## pristine TiN(100), C atom (bonded to 3 H and N; one of 2 alike) of intact adsorbed 1,3-dimethylimidazol-2-ylidene, 0.86 nm⁻² coverage
r2SCAN ΔSCF on r2SCAN+rVV10 geometries results
remark: not checked against measurements; the hole is probably overscreened in this small cell
core-level C 1s binding-energy shift (relative to C bonded to 3 H and N in gaseous IMe, after adding the adsorbate-free surface's work function): -1.36 eV
final-state (screening) part of the C 1s shift (relative to C bonded to 3 H and N in gaseous IMe, after adding the adsorbate-free surface's work function): -2.42 eV

## Y2Ni2In (space group Cmmm), r2SCAN structure, axes c < a < b
HSE06 + Boltzmann transport with a constant mean free path results
remark: the same calculation in r2SCAN missed its lab check; so anisotropic that a polycrystal's value can lie far from the mean
apparent carrier density 1/(e·abs(⟨RH⟩)) at 295 K: 4.14 ×10²² cm⁻³
μH/λ at 295 K (mean free path λ in nm): 1.06 cm²/(V s)

## baddeleyite (zirconium dioxide), hydrogen-fluorine pair (H(i)–F(i)), charge +1, C1 symmetry, local vibrational mode: the 2nd highest of 2, a bend or wag of H across its bond to O
r2SCAN meta-GGA results
KE(defect H)/KE(mode): 0.83
fraction of the mode's kinetic energy on one O atom 0.97 Å from the defect H atom: 0.09

## AlN(10-10) surface with each top-layer Al capped by one NH2 and each top-layer N by one H, band of the bend of NH bonded to three Al (the higher in wavenumber of 2 such; one mode per cell) at the reacting site before the step N-H* + MoO2Cl2 → N-MoO2Cl* + HCl, in-plane cell area of 0.9 nm²
DFT (PBEsol) results
harmonic frequency ω: 1000 cm⁻¹

## cubic Y2O3 (space group Ia-3), Mn on Y's site, in its lowest form at each charge
DD-r2SCAN results
remark: not checked against measurements
relaxation volume in charge state 0: -11.3 Å³

## pristine RuAl(110), surface Ru atom (bonded to 6 Al and 4 Ru, and to 2 Cl of the adsorbate; 0.2 Å above the adsorbate-free surface's top heavy atom) beside reacted NbCl5 (split into Cl3Nb (on Al and Ru) and 2 × Cl (on Al and Ru)), 1.00 nm⁻² coverage
r2SCAN ΔSCF on r2SCAN+rVV10 geometries results
remark: its lab check passed, but had no case like this; its calibration, in a metal, may not carry over; other products may be lower
Ru 3d5/2 binding energy (referenced to the Fermi level, calibrated to one measured line): 278.84 eV

## HfO2 in the orthorhombic Pbcn structure with 3.12% Sr on the cation sublattice and 1.56% charge-compensating vacancies on the O sublattice, in-plane cell vectors of the polar phase's (001) plane scaled by -1% biaxial strain, own orientation of lowest energy, one special quasi-random Hf31SrO63 cell
r2SCAN+rVV10 results
remark: not checked against measurements
theoretical band gap (counting any defect levels): 4.2 eV

## bare Ta(110) surface, surface Ta atom (bonded to 10 Ta, and to O of the adsorbate; 0.1 Å above the adsorbate-free surface's top heavy atom; one of 2 alike) beside intact adsorbed MeOH, 0.81 nm⁻² coverage
PBEsol ΔSCF on r2SCAN+rVV10 geometries results
remark: at best metastable, as a reacted form is lower
Ta 4f7/2 binding energy (referenced to the Fermi level, calibrated to one measured line): 22.07 eV
Ta 4f7/2 binding energy shift relative to the substrate peak: 0.50 eV

## amorphous In-Ga-Zn-O (In:Ga:Zn = 2:1:2), O atom (neighbours In at 2.08 Å (which has 5 O), In at 2.09 Å (5 O), In at 2.18 Å (6 O); 2.96 Å from the defect) at an O vacancy (charge +1; the missing O was bonded to 3 In and 1 Ga; nearest metals Ga at 1.8 Å, In at 2.4 Å, In at 2.4 Å, In at 2.5 Å and Ga at 3.6 Å)
r2SCAN meta-GGA results
remark: not checked against measurements; a learned potential made the glass; this form is never the stable one in HSE06
isotropic hyperfine interaction constant of the ¹⁷O nucleus: -41.8 MHz
¹⁷O hyperfine coupling Axx (smallest-magnitude principal value): -33.2 MHz
intermediate-magnitude principal component of the oxygen-17 hyperfine interaction: -33.7 MHz
principal value of A(¹⁷O) with the largest magnitude: -58.4 MHz

## N on O's site in amorphous In-Ga-Zn oxide (In:Ga:Zn = 3:1:2), at an O site originally bonded to In at 2.08 Å, In at 2.09 Å, In at 2.12 Å
r2SCAN meta-GGA results
remark: a learned potential made the glass; not checked against measurements, and a related check on crystals missed; a single hole may be bound too weakly; one site in one model
(0/+1) level's depth below the conduction band minimum: 0.85 eV
(0/+1) level relative to the valence band maximum: 0.22 eV

## (CH3)3CNH2 adsorbed on Mo(321)
rev-vdW-DF2 results
nearest-neighbour N_ads–Mo_surf distance: 2.29 Å
d(C–C) in the adsorbate: 1.53 Å
C–N bond length in the adsorbate: 1.50 Å

## am-Al2O3 with a surface F concentration of 7.2 at./nm², surface O atom (bonded to 3 Al; 2.4 Å below the adsorbate-free surface's top heavy atom) beside reacted AlMe3 (split into C2H6Al (on F) and CH3 (on Al)), 0.90 nm⁻² coverage
PBEsol ΔSCF on r2SCAN+rVV10 geometries results
remark: its lab check passed, but had no case like this; one small patch, and a learned potential made the glass; the surface is metastable, as it has a lower form; other products may be lower
O 1s binding energy (referenced to the vacuum level of the adsorbate-free surface, calibrated to one measured line): 537.80 eV
O 1s binding energy shift relative to the substrate peak: 0.06 eV

## SiH2F* → SiHF* + H* on the Si-terminated Mo5Si3(110) surface
harmonic transition-state theory on r2SCAN+rVV10//rev-vdW-DF2 results
remark: the same calculation in rev-vdW-DF2 missed its lab check on barriers; the barrier may be too low, as DFT didn't follow the whole path
log10 of the forward rate constant in s⁻¹ at 200 °C: 6.6
log10 of the forward rate constant in s⁻¹ at 300 °C: 7.7
log10 of the forward rate constant in s⁻¹ at 400 °C: 8.5
lg(k_rev/s⁻¹) at 300 °C, site-normalised, unit coverages: 7.1

## Ga-Zn-O in the amorphous phase (Ga:Zn at. ratio 1:1), O atom (bonded to 2 Ga and 1 Zn at 1.83 to 2.00 Å) (the lower in coupling of 2 such), quenched sample no. 1, free of defects
r2SCAN with semicore states results
remark: such values missed their lab check; a learned potential made the glass
¹⁷O NMR quadrupolar coupling parameter C_Q: 5.20 MHz

## pair of neutral Br and Sr atoms in vacuum, lowest-lying state found, measured from the free-atom dissociation limit
scalar-relativistic PBE0 results
remark: not checked against measurements
two-body interaction energy at 2.2 Å separation: -1.894 eV
two-body interaction energy at 2.4 Å separation: -3.300 eV

## pair of neutral I and Pt atoms in vacuum, lowest-lying state found, classical elastic scattering, repulsive part of the interaction, vs. relative kinetic energy
scalar-relativistic CCSD(T) results
remark: not checked against measurements
σm at 100 eV: 5.75 Å²
σm at 300 eV: 3.87 Å²
σm at 1000 eV: 2.25 Å²

## bixbyite indium(III) oxide (space group Ia-3), iridium incorporated on the indium sublattice (Ir(In)), at the 8a Wyckoff position with 6 O nearest neighbours, average distance 2.18 Å
r2SCAN with HSE06 band edges results
remark: a lower state may be missing; such peaks were too low in GaN
peak emission energy Eem for hole capture at charge +1 (if radiative): 0.79 eV

## gaseous Si(vinyl)F3, name: trifluoro(vinyl)silane
ωB97M-V//ωB97X-D3(BJ) results
remark: not checked against measurements
vertical IP: 11.29 eV
adiabatic IE: 10.56 eV

## bimolecular gas-phase exchange CuCl + Si2H6 → CuH + SiH3SiH2Cl
CCSD(T)//ωB97X-D3(BJ) results
remark: not checked against measurements; the saddle lies below the separated products; its basis overbinds saddles with such heavy atoms, so the barrier is probably too low
298 K activation enthalpy for the singlet channel measured from the separated-reactant asymptote: -4.9 kJ mol⁻¹

## Si(100)-(2×1):H,OH (one of each per dimer, OH at the same end of every dimer in a row), band of the bend of OH bonded to Si (one mode per cell) at the reacting site after the step O-H* + MoO2Cl2 → O-MoO2Cl* + HCl, in-plane cell area of 1.2 nm²
DFT (PBEsol) results
remark: not checked against measurements; the product may have lower forms; rough, from few k-points
in-plane infrared intensity Ix + Iy per cell: 850 km/mol

## isolated slab with 5 metal-atom layers built from bulk P42/nmc Hf0.5Zr0.5O2 in the (101) orientation, 3.6 x 3.6 x 5.2 Å reference cell for hkl, interleaved Hf and Zr planes, top and bottom surfaces each with 3 HCl adsorbed per 45 Å² cell
one-shot HSE06 on r2SCAN+rVV10 orbitals and geometries results
remark: not checked against measurements; it may have no barrier to the lower form; sensitive to the arrangement of H; only metastable; the k-mesh can miss a band edge
electron affinity from the bulk band edge for the surface with the higher vacuum level: 3.59 eV
bulk-referenced electron affinity (lower-vacuum-level side): 3.22 eV

## S-Al2CuMg
TASK results
remark: not checked against measurements
total Fermi surface area, summed over both spins: 25.0 Å⁻²
mean Fermi velocity vF: 10.6 ×10⁵ m/s
Fermi-level DOS per atom: 0.271 states/(eV atom)

## hexagonal La2O3 (space group P-3m1), Bi on La's site, in its lowest form at each charge
r2SCAN meta-GGA results
remark: not checked against measurements
P_min (q = +2, EF at VBM), lowest principal value of the elastic dipole tensor Pij (P > 0 for expansion): -3.1 eV
intermediate principal value of the elastic dipole tensor (positive = expansive) for charge state +2, Fermi level at the VBM: -3.1 eV
elastic dipole tensor, max. principal value (q = +2, EF at VBM, > 0 for expansion): 7.5 eV

## bond scission of adsorbed NHN that gives N2* and H* on ruthenium (0001)
rev-vdW-DF2 results
remark: this method missed its lab check
ETS − EIS, with the adsorbed reactant as initial state: 0.92 eV